{"formula": "methylated amorphous SiO₂ as a model for SiOCH, with 2.8 Si–CH₃ nm⁻² and 1.4 OH nm⁻²", "case": "reaction O-H* + SiH2(NEt2)2 → O-SiH(NEt2)2* + H2 (SiH2(NEt2)2 = bis(diethylamino)silane), supercell area 1.45 nm², p_gas = 10 Pa", "xc": "transition-state theory on rev-vdW-DF2//r2SCAN+rVV10", "remark": "this method missed its lab check on sticking probabilities; one patch of a glass that a learned potential made; the slab may have a lower form; with estimated vibrations", "log10 of the rate constant of the reaction from the adsorbed state in s⁻¹ (250 °C)": -2.4}